Computed values

| crystal | symmetry | system | theory | result |
|---|---|---|---|---|
| Mo₂N | R-3m | -2.25% (0001) biaxial strain, out-of-plane dimension fixed | PET-OMat-S (machine-learned potential) | energy difference ΔE with respect to the unstrained lattice 24.73 meV/atom; average in-plane stress (tensile positive) -15.31 GPa |
| 1T-PdTe₂ | - | (0001) in-plane biaxial strain of +0.8% | MACE-MPA-0 (machine-learned potential) | energy difference ΔE with respect to the unstrained lattice 0.995 meV/atom; average in-plane stress (tensile positive) 0.780 GPa |
| NbAl₅ | P6₃22 | uniaxial strain ∥ [0001]: +1.6% | r²SCAN | energy difference ΔE with respect to the unstrained lattice 2.012 meV/atom; uniaxial stress (+ tensile, − compressive) 2.621 GPa |
| β-ThNi₂P₂ | - | +2.25% (100) biaxial strain, out-of-plane dimension fixed | SevenNet-l3i5 (machine-learned potential) | energy difference ΔE with respect to the unstrained lattice 17.01 meV/atom; average in-plane stress (tensile positive) 7.549 GPa |